Simulation summary

Ti(CO3)2 (titanium(IV) carbonate) in P21/c
functional: HSE06
E_f: -1.92 eV atom⁻¹

rubidium indium telluride Rb2InTe2 in P21/c
functional: r²SCAN+rVV10
E_f: -0.97 eV atom⁻¹

AgGa2AsSe2 in I-4m2
functional: HSE06
E_f: -0.52 eV atom⁻¹

beta-aluminium titanate in Cmcm
functional: r2SCAN
E_f: -3.29 eV atom⁻¹
expt.: formation enthalpy -2607 kJ/mol, or -3.3775 eV/atom (298 K)

Sr2TeF2 in I4/mmm
functional: HSE06
E_f: -3.20 eV atom⁻¹

tantalum germanide Ta2Ge in Pnma
functional: r2SCAN
E_f: -0.38 eV atom⁻¹

strontium nickel germanide SrNi2Ge in P63/mmc
functional: r2SCAN
E_f: -0.41 eV atom⁻¹

CsCdP in P4/nmm
functional: HSE06
E_f: -0.39 eV atom⁻¹

RhTe2 in Pa-3
functional: r2SCAN
E_f: -0.43 eV atom⁻¹

La2Y2As3S in Cmmm
functional: r2SCAN
E_f: -1.93 eV atom⁻¹

Hf2C in P-3m1
functional: r2SCAN
E_f: -0.73 eV atom⁻¹

Mg2AsN3 in Cmc21
functional: r2SCAN
E_f: -0.66 eV atom⁻¹

GdIrSi3 in I4mm
functional: r2SCAN
E_f: -0.83 eV atom⁻¹

vanadium gallium carbide V5Ga2C3 in R-3m
functional: r2SCAN
E_f: -0.60 eV atom⁻¹

ScMgTl intermetallic in P63/mmc
functional: r2SCAN
E_f: -0.30 eV atom⁻¹

Sr2Ga2O5 in Pbam
functional: r2SCAN
E_f: -2.53 eV atom⁻¹

hcp elemental silver in P63/mmc
functional: r2SCAN
E_f: 0.01 eV atom⁻¹

Cd3Se2S in Cc
functional: r²SCAN+rVV10
E_f: -0.74 eV atom⁻¹

orthorhombic cupric sulfide
functional: r2SCAN
E_f: -0.29 eV atom⁻¹
expt.: CuS (P63/mmc): formation enthalpy -53.1 kJ/mol (298 K)

Ag2CdSiO4 in I-4
functional: r2SCAN
E_f: -1.46 eV atom⁻¹

orthorhombic Ti3Sn
functional: PBEsol
E_f: -0.34 eV atom⁻¹

ErFeAl intermetallic in Amm2
functional: r2SCAN
E_f: -0.31 eV atom⁻¹

CaZnGa4 intermetallic in Cmcm
functional: r2SCAN
E_f: -0.26 eV atom⁻¹

zinc metagermanate ilmenite
functional: HSE06
E_f: -1.64 eV atom⁻¹